DFT-HSE06 run on orthorhombic Pb2TlSbO4 (space group Pmn2_1, #31) finished: calculated smallest direct gap = 3.19 eV
DFT-HSE06 run on orthorhombic ThAl2YO5N (space group Pmc2_1, #26) finished: calculated smallest direct gap = 4.81 eV
r2SCAN+rVV10 run on Al4As2Se3 (space group Pc) finished: calculated smallest direct gap = 1.79 eV
DFT-r2SCAN run on hexagonal WBeN2 (space group P6_3mc, #186) finished: calculated smallest direct gap = 1.47 eV
DFT-HSE06 run on Ga2TeSe2 (space group Cc) finished: calculated smallest direct gap = 1.34 eV